First-principles data

crystal, system, functional, remark, result
Ti on Hf's site in a stack of amorphous HfO2 and amorphous SiO2 between TiN(001) electrodes with 1.7 more O per nm², "2.1 Å from the electrode's outer plane at interface 1 (with the amorphous HfO2), at a site bonded to 1 N + 6 O, 8.6×10¹³ per cm²", DFT-PBEsol, one site in one model; includes a wider rearrangement of the stack; not checked against measurements, formation energy at the electrode's Fermi level (against hcp Ti and hcp Hf) 0.40 eV
gas-phase reaction Ru(MeCp)(dmpd) + NH3 → Ru(MeCp)(NH2) + Hdmpd, "dmpd: 2,4-dimethylpentadienyl", transition-state theory on CCSD(T)//PBE0-D3(BJ), not checked against measurements; the saddle lies below the separated products; the barrier from the reactants' complex may be much higher, log10 of the pseudo-first-order rate coefficient (s⁻¹) at 200 °C under 100 Pa of the co-reactant -14.8; log10 of the pseudo-first-order rate coefficient (s⁻¹) at 300 °C under 100 Pa of the co-reactant -10.5; log10 of the pseudo-first-order rate coefficient (s⁻¹) at 400 °C under 100 Pa of the co-reactant -7.4
"cleavage of chlorine from surface-bound SiH2Cl, with SiH2 and Cl both staying adsorbed, on CoSi2(111) terminated by silicon", -, rev-vdW-DF2, -, "Si-Cl bond length in the transition state (breaking bond) 2.75 Å; rigid-slab imaginary frequency at the first-order saddle point, given as a positive number 58 1/cm; net Bader charge of the adsorbate at the transition state -0.35 e; ΔE_ZPE‡ for the forward reaction -0.02 eV"
4H-SiC, "complex formed by an oxygen interstitial defect and a carbon interstitial, 4H polytype, charge -1, spin 1/2, about Cs symmetry, nucleus: O with 1 C at 1.42 Å and 3 Si at 1.93 to 1.94 Å, part of the defect, 2.22 Å from the atom with the most spin", PBEsol on HSE06 geometries, -, "isotropic hyperfine interaction with the oxygen-17 nucleus 1.65 MHz; axial component of the ¹⁷O hyperfine tensor, (A∥ − A_iso)/2 -1.59 MHz; ¹⁷O NQCC -7.92 MHz; net spin within the atom's Voronoi cell 0.008 electrons"